DFT results

formula & space group & system & theory & remark & formation energy [eV per atom] & experimental value \\
\hline
ordered GeS₁.₅Te₀.₅ & - & 2D form & PET-OMat-S (machine-learned potential) & - & -0.12 & - \\
Cu2ZnSiS3Se & Cm & - & DFT (PBEsol) & - & -0.54 & - \\
CoMoVTi & P4mm & - & OFR2 & doubtful: it includes the strain energy of another functional's geometry & -0.16 & - \\
Nb2Cr3Si & P63/mmc & - & DFT (r2SCAN) & - & -0.24 & - \\
V₅SeS₃ & Cm & - & hybrid DFT (HSE06) & doubtful: it includes the strain energy of another functional's geometry & -0.99 & - \\
Zn₃GeTe₂F₆ & C2 & - & vdW-DF3-opt2 & - & -1.74 & - \\
CuNiZr₄ & P4/mcc & - & hybrid DFT (HSE06) & doubtful: it includes the strain energy of another functional's geometry & -0.16 & - \\
Sc2RhZn & P4/mmm & - & DFT (r2SCAN) & - & -0.74 & - \\
BaSr2Fe3O9 & P-3m1 & - & DFT (PBEsol) & - & -2.07 & - \\
CdPbI₄ & C2/m & - & PET-OMat-S+D3(BJ) (machine-learned potential) & - & -0.89 & - \\
AlNi₃ & Pmmn & - & DFT (LDA) & doubtful: it includes the strain energy of another functional's geometry & -0.45 & AlNi3 (Pm-3m): formation enthalpy -153 kJ/mol (298 K, Knudsen effusion mass spectrometry) \\
Pd6CuZn2 & Fmmm & - & DFT (PBEsol) & - & -0.33 & - \\
Ag₄Ca₂Ba₂TeS₃F₄ & I4mm & - & PBEsol+D3(BJ) & doubtful: it includes the strain energy of another functional's geometry & -2.18 & - \\
Fe₄Ga₄N & I4/mmm & - & SevenNet-0 (machine-learned potential) & - & 0.02 & - \\
Bi₃Sr₄LiO₁₂ & Im-3m & - & hybrid DFT (HSE06) & - & -1.77 & - \\
CoW₂ & I4/mcm & - & hybrid DFT (HSE06) & doubtful: it includes the strain energy of another functional's geometry & 0.32 & - \\
CuGePS & R3m & - & hybrid DFT (HSE06) & doubtful: it includes the strain energy of another functional's geometry & -0.30 & - \\
Ag₂SiSeTe₂ & Cmc2₁ & - & r2SCAN+D4 & doubtful: it includes the strain energy of another functional's geometry & -0.13 & - \\
RuFeScCP & Cmc2₁ & - & DFT (r2SCAN) & - & -0.64 & - \\
CoScP & Pnma & - & vdW-DF-cx & doubtful: it includes the strain energy of another functional's geometry & -1.23 & - \\
HfZr2Ru3 & P-3m1 & - & DFT (r2SCAN) & - & -0.78 & - \\
HgCdMg₃SeTe₄ & Cm & - & MACE-MPA-0+D3(BJ) (machine-learned potential) & - & -0.62 & - \\
Nb₂BaO₆ & Pbam & - & DFT (r2SCAN) & - & -3.18 & - \\
LaNaCs₂Br₄Cl₂ & I4/mmm & - & PBEsol+D3(BJ) & - & -2.32 & - \\
Zn₄CdS₂Se₃ & R3m & - & PET-OMat-S (machine-learned potential) & - & -0.71 & - \\
BiCd₂SbO₆ & R3 & - & DFT (LDA) & - & -1.30 & - \\
MnIr3 & Pm-3m & - & MACE-MPA-0 (machine-learned potential) & - & -0.20 & - \\
TaPt4Zn3 & P4/mmm & - & MS-B86bl & doubtful: it includes the strain energy of another functional's geometry & -0.61 & - \\
ordered Ta₀.₅Nb₀.₅P & Pc & - & MACE-MPA-0 (machine-learned potential) & - & -0.92 & - \\
GaInAl₂Se₂S₂ & Cm & - & rev-vdW-DF2 & - & -0.69 & - \\
A15 PdV₃ & - & - & DFT (r2SCAN) & - & -0.14 & - \\
Zn₂Pd₅Mg & I4/mmm & - & DFT (r2SCAN) & - & -0.58 & - \\